Formula, Space group, System, Method, Third- to second-order force ratio F3/F2 in percent at classical thermal displacements, Γ_4ph as a percentage of Γ_total for heat-carrying phonons, 100 × κC/(κP + κC)
AlBMg₂O₅, "Pbam, #55", at 300 K, r2SCAN, 12, 5, 5